Simulation summary

TASK run on N-vacancy defect near the interface between SiO2 and GaN(1-100), 3.3 Å into the GaN from interface 1, at a site bonded to 4 Ga (remark: one site in one model; a metastable level in HSE06; the same calculation in HSE06 missed its lab check) finished: energy of the +3/+2 transition level relative to the valence-band edge of GaN = 0.17 eV, energy of the +2/+1 transition level relative to the valence-band edge of GaN = 0.02 eV
TASK run on Ga vacancy near the Al2SiO5/GaN(0001) interface, 3.5 Å into the GaN from interface 1, the Ga face, (0001), of GaN against Al2SiO5, at a site bonded to 4 N (remark: one site in one model; a metastable level in HSE06; the defect moves or rebonds away from this site; includes a wider rearrangement of the stack; not converged with the cell's size; the same calculation in HSE06 missed its lab check) finished: energy of the +2/+1 transition level relative to the valence-band edge of GaN = 1.75 eV, energy of the +2/-1 transition level relative to the valence-band edge of GaN = 1.39 eV
HISS run on near-interface N dangling bond back-bonded to three Ga atoms in Si3N4/GaN(1-100), 0.8 Å into the GaN from interface 1 (remark: one site in one model; the carrier is trapped on other atoms nearby; the same calculation in HSE06 failed its lab check on Si and SiC) finished: energy of the +1/0 transition level relative to the valence-band edge of GaN = 1.43 eV, energy of the 0/-1 transition level relative to the valence-band edge of GaN = 1.87 eV
HSE06 run on substitutional Mg on the Ga site near the interface of Al2O3 on GaN(0001), 3.5 Å into the GaN from interface 1, the Ga face, (0001), of GaN against Al2O3 (remark: one site in one model; a metastable level; involves a charge at which the stack's own anions bond to each other; this method missed its lab check) finished: energy of the +1/0 transition level relative to the valence-band edge of GaN = 0.58 eV